Formula  System  Functional  Remark  Absolute vacuum-level difference between the two surfaces [eV]  Δ(E$_{vac}$ − E$_{VBM}$) relative to the bare film (bulk VBM, mean of the two faces) [eV]
free-standing (001) slab of monoclinic (P21/c) Hf$_{0.5}$Zr$_{0.5}$O$_2$ with 6 cation layers  interleaved Hf and Zr planes, top and bottom surfaces each with 1 H$_2$O adsorbed per 27 Å² cell  HSE06 on r2SCAN+rVV10 geometries  not checked against measurements; sensitive to the arrangement of H  0.10  -0.57